DFT results

r²SCAN gives Ag5Cu3 (I4mm) a formation energy of 0.09 eV per atom.
MS-B86bl predicts that D03-ordered AlFe3 has a volume of 11.8 Å³ per atom.
AM05 predicts that FeKSe2 (C2/c) has a net magnetic moment of 0.00 μB per atom.
r²SCAN predicts that BaPt4Y (F-43m) has a formation energy of -0.92 eV per atom.
DD-r²SCANH gives K3NbO4 (I-42m) a theoretical band gap of 7.24 eV.
LDA predicts that WOBr2I2 (P1) (remark: doubtful: it includes the strain energy of another functional's geometry) has a formation energy of -1.24 eV per atom.
r²SCAN+rVV10 gives Ni2Se3 (R-3m) a formation energy of -0.27 eV per atom.
r²SCAN gives Sc4ZnAuAg6 (I4mm) a volume of 18.3 Å³ per atom.